## Cu2CeRbP2 (space group P-3m1)
DFT (r2SCAN) results
formation energy per atom: -0.81 eV per atom

## Cr3Al4 (space group I4/mmm)
DFT (r2SCAN) results
formation energy per atom: -0.11 eV per atom

## GaZnTi2 (space group Fm-3m)
DFT (r2SCAN) results
formation energy per atom: -0.34 eV per atom

## BaAuZn2Sn (space group I4mm)
DFT (r2SCAN) results
formation energy per atom: -0.50 eV per atom

## ZnCdS2 (space group Pmc21)
DFT (r2SCAN) results
formation energy per atom: -0.88 eV per atom

## diphosphorus trioxide (P2O3) (space group P21/c)
r2SCAN+rVV10 results
formation energy per atom: -1.65 eV per atom
measured: P4O6 (P21/m): formation enthalpy -1640.1 kJ/mol (derived using P4O10 formation enthalpy of -2983.1 kJ/mol)

## C10H7Cl2NO (space group P-1)
r2SCAN+rVV10 results
formation energy per atom: -0.12 eV per atom

## C4H10HgS2 (space group C2/c)
r2SCAN+rVV10 results
formation energy per atom: -0.16 eV per atom

## OsAc2NaO6 (space group P21/c)
DFT (r2SCAN) results
formation energy per atom: -2.65 eV per atom

## Zr3NiPt2Zn3 (space group P-62m)
DFT (r2SCAN) results
formation energy per atom: -0.75 eV per atom

## VK2Cl4F2 (space group C2/m)
r2SCAN+U results
formation energy per atom: -2.22 eV per atom

## B2 TlY
DFT (r2SCAN) results
formation energy per atom: -0.46 eV per atom

## AuAg2Ba8 (space group C2/m)
DFT (r2SCAN) results
formation energy per atom: -0.23 eV per atom

## InAu7Sr2 (space group P-4m2)
DFT (r2SCAN) results
formation energy per atom: -0.54 eV per atom

## Cu2ScNaP2 (space group P-3m1)
DFT (r2SCAN) results
formation energy per atom: -0.79 eV per atom

## InTl2NaBr6 (space group R-3)
r2SCAN+rVV10 results
formation energy per atom: -1.14 eV per atom

## CoCrBaP2 (space group I-4m2)
DFT (r2SCAN) results
formation energy per atom: -0.86 eV per atom

## C32H32Br2N4Pd (space group P-1)
r2SCAN+rVV10 results
formation energy per atom: -0.07 eV per atom

## Ir6CrV (space group P-6m2)
DFT (r2SCAN) results
formation energy per atom: -0.38 eV per atom

## In2Ni9Sb (space group P4/mmm)
DFT (r2SCAN) results
formation energy per atom: -0.07 eV per atom

## Al2GeSe (space group I-42d)
DFT (r2SCAN) results
formation energy per atom: -0.44 eV per atom

## Mn7W(PO4)12 (space group P1)
r2SCAN+U results
formation energy per atom: -2.15 eV per atom

## Au2Ag3Sr3 (space group Cmcm)
DFT (r2SCAN) results
formation energy per atom: -0.50 eV per atom

## LaRhGa4Ge2 (space group P4/mmm)
DFT (r2SCAN) results
formation energy per atom: -0.55 eV per atom

## Ba3MnNpS6 (space group R-3c)
r2SCAN+rVV10 results
formation energy per atom: -2.10 eV per atom

## Ta2YGe2 (space group I4/mmm)
DFT (r2SCAN) results
formation energy per atom: -0.60 eV per atom

## Pt2RuY3 (space group P4/mmm)
DFT (r2SCAN) results
formation energy per atom: -0.99 eV per atom

## Ca5In2Si2 (space group Cmce)
DFT (r2SCAN) results
formation energy per atom: -0.50 eV per atom

## Hf3Pd12Ga (space group P4/mmm)
DFT (r2SCAN) results
formation energy per atom: -0.80 eV per atom

## UMnRbS3 (space group Cmcm)
r2SCAN+rVV10 results
formation energy per atom: -1.56 eV per atom

## Ca3Hf2TiAs6 (space group C2/m)
DFT (r2SCAN) results
formation energy per atom: -1.29 eV per atom

## GaInAg2Y4 (space group R-3m)
DFT (r2SCAN) results
formation energy per atom: -0.51 eV per atom